vdW-DF3-opt1 run on Ca2AlGeP (space group P21/m, #11) finished: ΔEf = -0.84 eV/atom
DFT (PBEsol) run on CsAc2F7 (space group Cmmm, #65) finished: ΔEf = -3.85 eV/atom
PET-OMat-S (machine-learned potential) run on ordered Hf0.25Ti0.75C (space group Cmce, #64) finished: ΔEf = -0.41 eV/atom
DFT (PBEsol) run on Hf3ZrW4Ag4 (space group I4mm, #107) finished: ΔEf = -0.05 eV/atom
MS1 run on VRh2Pt (space group Ama2, #40) (remark: doubtful: it includes the strain energy of another functional's geometry) finished: ΔEf = -0.52 eV/atom
rev-vdW-DF2 run on TiPt3Se8 (space group P2/m, #10) finished: ΔEf = -0.52 eV/atom
r2SCAN meta-GGA run on TaGe2 (space group P6222) finished: ΔEf = -0.20 eV/atom
PET-OMat-S (machine-learned potential) run on Mg3Y2Cu2 (space group Cmmm, #65) finished: ΔEf = -0.17 eV/atom
PET-OMAD-S (machine-learned potential) run on Ca2RuGa3 (space group P63/mmc) finished: ΔEf = -0.49 eV/atom
DFT-LDA run on Ca2AsH (space group P4/nmm) (remark: doubtful: it includes the strain energy of another functional's geometry) finished: ΔEf = -1.07 eV/atom
rMS-RPBEl run on ZrV2SnSe8 (space group C2), sheet, 1 layer (remark: doubtful: it includes the strain energy of another functional's geometry) finished: ΔEf = -0.69 eV/atom
r2SCAN meta-GGA run on BaHOBr (space group Pnma, #62) finished: ΔEf = -2.26 eV/atom
DFT-LDA run on ordered InAs0.5Sb0.5 (space group C2/m, #12) (remark: doubtful: it includes the strain energy of another functional's geometry) finished: ΔEf = -0.03 eV/atom
r²SCAN+D3(BJ) run on CuRhF6 (space group P-31c, #163) finished: ΔEf = -1.76 eV/atom
DFT (PBEsol) run on Ba2AuSi (space group R3m, #160) finished: ΔEf = -0.54 eV/atom
DFT-LDA run on MnCuGa (space group P63/mmc) (remark: doubtful: it includes the strain energy of another functional's geometry) finished: ΔEf = 0.08 eV/atom
r²SCAN+rVV10 run on Ta2Nb2CN (space group P3m1, #156) finished: ΔEf = -0.83 eV/atom
DFT (PBEsol) run on LaLuO3 (lanthanum lutetium oxide) (space group R-3, #148) finished: ΔEf = -3.52 eV/atom
DFT-LDA run on ZnCu2Al2Te6 (space group P1, #1) (remark: doubtful: it includes the strain energy of another functional's geometry) finished: ΔEf = -0.12 eV/atom
DFT (PBEsol) run on Ti3CoZn2 (space group P4/mmm, #123) finished: ΔEf = -0.27 eV/atom
LAK run on ordered Ge0.5Si0.5O2 (space group Pc, #7) (remark: doubtful: it includes the strain energy of another functional's geometry) finished: ΔEf = -2.45 eV/atom
vdW-DF-C09 run on SrHgO2 (space group R-3m, #166) (remark: doubtful: it includes the strain energy of another functional's geometry) finished: ΔEf = -1.91 eV/atom
rVV10 run on TaMoS4 (space group Pc, #7) finished: ΔEf = -1.06 eV/atom
PET-OMat-S (machine-learned potential) run on Co2Pt2Ni4SiGe3 (space group I4mm, #107) finished: ΔEf = -0.31 eV/atom
MACE-MPA-0 (machine-learned potential) run on Ag5Au3 (space group Pmm2) finished: ΔEf = -0.03 eV/atom
PET-OMAD-S (machine-learned potential) run on Nb4W3 (space group Cm, #8) finished: ΔEf = -0.02 eV/atom
MS1 run on Ni2CuAl4 (space group Amm2, #38) (remark: doubtful: it includes the strain energy of another functional's geometry) finished: ΔEf = -0.46 eV/atom
PET-OMat-S (machine-learned potential) run on SrPtGa3 (space group I4mm, #107) finished: ΔEf = -0.66 eV/atom
N12 run on CsRbPdH2 (space group Cmcm, #63) finished: ΔEf = -0.09 eV/atom
rVV10 run on Zr4Ag3Pd5Sn4 (space group P-43m) (remark: doubtful: it includes the strain energy of another functional's geometry) finished: ΔEf = -0.44 eV/atom
r2SCAN meta-GGA run on Co4Ag4CuRu3 (space group Cm, #8) finished: ΔEf = 0.44 eV/atom
r²SCAN+D3(BJ)-ATM run on SnTe5 (space group P2/m, #10) finished: ΔEf = -0.05 eV/atom